Simulation summary

| crystal | symmetry | theory | remark | result |
|---|---|---|---|---|
| Ca2LaNbO6 | I4/m | r2SCAN+rVV10 | doubtful | hole mass (harmonic mean over directions) 1.571 m_e |
| LiK2BiBr6 | R3 | GGA-PBEsol | - | hole mass (harmonic mean over directions) 1.793 m_e; shear modulus (Hill average) 5.22 GPa; Young's modulus (Hill average) 14.24 GPa; elastic constant C11 29.46 GPa; elastic constant C12 18.40 GPa |
| Cs2NiBr5 | I4mm | HSE | - | hole mass (harmonic mean over directions) 1.398 m_e; largest spin moment on one atom 1.133 μB |
| CdAl4As4S | R3m | AM05 | - | hole mass (harmonic mean over directions) 0.282 m_e |
| AgNa2LaI6 | R3 | GGA-PBEsol | doubtful | hole mass (harmonic mean over directions) 1.765 m_e |
| Hf2SnZrSe8 | P3m1 | r²SCAN | - | hole mass (harmonic mean over directions) 0.303 m_e |
| LuTaO4 | I41/a | DFT-LDA | - | hole mass (harmonic mean over directions) 1.930 m_e |
| MgCd3Zn2S6 | P3m1 | r²SCAN | - | hole mass (harmonic mean over directions) 0.563 m_e |
| KRbTe | F-43m | r2SCAN+rVV10 | doubtful | hole mass (harmonic mean over directions) 2.509 m_e |
| Sr3CaSn2O8 | Pm | HSE | doubtful | hole mass (harmonic mean over directions) 3.316 m_e |
| Sr3SeTe2 | Immm | GGA-PBEsol | - | hole mass (harmonic mean over directions) 0.362 m_e; shear modulus (Hill average) 23.88 GPa; Young's modulus (Hill average) 59.32 GPa; Poisson's ratio (Hill average) 0.242; longitudinal speed of sound in a polycrystal 3.795 km/s |
| Cs2SrMnI6 | Fm-3m | r²SCAN | - | hole mass (harmonic mean over directions) 0.712 m_e; highest zone-centre vibration of the computed cell 136.3 cm⁻¹; largest spin moment on one atom 4.641 μB |
| GaAlS3 | Cc | r2SCAN+D3(BJ)-ATM | - | hole mass (harmonic mean over directions) 1.353 m_e |
| Ag3AuSe2 | R-3c | r²SCAN | - | hole mass (harmonic mean over directions) 0.381 m_e |
| Y2MoO6 | I-42m | GGA-PBEsol | doubtful | hole mass (harmonic mean over directions) 2.375 m_e |
| Li2Ga2Se3S | C2 | r²SCAN | - | hole mass (harmonic mean over directions) 0.528 m_e; highest zone-centre vibration of the computed cell 363.9 cm⁻¹; energy of mixing from LiGaS2 and LiGaSe2 in the I-42d structure 3.115 meV/atom |
| CuNCO | P21/m | r2SCAN+D3(BJ) | doubtful | hole mass (harmonic mean over directions) 1.564 m_e |
| LaYV2O8 | I-4m2 | PBEsol+U | doubtful | hole mass (harmonic mean over directions) 4.029 m_e |
| CaMgGe | F-43m | PBEsol+D3(BJ) | - | hole mass (harmonic mean over directions) 0.903 m_e |
| Na3SbS2Se2 | Fmm2 | r2SCAN+rVV10 | - | hole mass (harmonic mean over directions) 0.783 m_e |
| CaMn3O6 | R3 | DFT-LDA | - | hole mass (harmonic mean over directions) 3.432 m_e; largest spin moment on one atom 4.464 μB |
| InAl2Ga4P4Sb3 | Cm | r²SCAN | - | hole mass (harmonic mean over directions) 0.284 m_e; highest zone-centre vibration of the computed cell 422.9 cm⁻¹; energy of mixing from InGa6P4Sb3 and InAl6P4Sb3 in the Cm structure -9.118 meV/atom |
| LaTaN2O | Fmm2 | GGA-PBEsol | - | hole mass (harmonic mean over directions) 2.616 m_e |
| In2GaAlSb2AsP | Cm | HSE | - | hole mass (harmonic mean over directions) 0.139 m_e; energy of mixing from In2GaAlAs3P and In2GaAlSb3P in the Cm structure 0.443 meV/atom |